Computed values

DFT (r2SCAN) run on Zn₉Ag₂Ca₃ (space group Immm, No. 71) finished: ε_2 at 0.5 eV excluding the intraband (Drude) term = 96, ε_2 at 0.75 eV excluding the intraband (Drude) term = 58, ε_2 at 1 eV excluding the intraband (Drude) term = 44, ε_2 at 1.25 eV excluding the intraband (Drude) term = 39, ε_2 at 1.5 eV excluding the intraband (Drude) term = 29, ε_2 at 2 eV excluding the intraband (Drude) term = 14
DFT (r2SCAN) run on IrAgRbF₆ (space group C2, No. 5) finished: magnetic moment = 0.1 μB per atom
DFT (r2SCAN) run on Ga₃AgPt₄Sr₂ (space group P4̄m2, No. 115) finished: bare Drude plasma energy = 3.84 eV, minimum Drude plasma frequency over polarization directions = 3.65 eV, lowest plasmon energy = 12.50 eV, −ε′/ε″ (633 nm) = 0.48, solar absorptance α_s (opaque) = 37 %, visible light transmittance of a 10 nm film = 33 %
DFT (r2SCAN) run on ZnCoMn (space group P3m1, No. 156) finished: magnetic moment = 1.7 μB per atom